Simulation summary

We ran r2SCAN meta-GGA on the thallium bismuth indium sulfide Tl2BiInS4 [C2/m] and found that its bulk modulus is 47 GPa.
We ran r2SCAN+U on the lithium manganese fluoride LiMnF3 [Pc] and found that its bulk modulus is 59 GPa.
When the barium manganese niobium oxide Ba4MnNb3O12 [Im-3m] is calculated with r2SCAN meta-GGA, the bulk modulus is 155 GPa.
When the lithium silver germanide LiAgGe [P63/mmc] is calculated with GGA-PBEsol, the bulk modulus is 68 GPa.
When RhPd2NiNaCs2Te6 [C2/m] is calculated with r2SCAN+rVV10, the bulk modulus is 34 GPa.
We ran r2SCAN meta-GGA on the tin oxide Sn4O7 [P2/m] and found that its bulk modulus is 112 GPa.
When intermetallic Zr3Zn [Pm-3m] is calculated with GGA-PBEsol, the bulk modulus is 103 GPa.
When Mo3VO11F [Pc] is calculated with r2SCAN meta-GGA, the bulk modulus is 37 GPa.
We ran r2SCAN meta-GGA on Sr4TiNb3O12 [P4/mmm] and found that its bulk modulus is 188 GPa.
When NaSrHgBi [P4/nmm] is calculated with r2SCAN+rVV10, the bulk modulus is 28 GPa.
We ran r2SCAN meta-GGA on the gallium nitride GaN [Fm-3c] and found that its bulk modulus is 123 GPa. As measured, GaN (4-coordinated) has a bulk modulus of 189 GPa.
When NbGaSi [I41/amd] is calculated with r2SCAN meta-GGA, the bulk modulus is 160 GPa.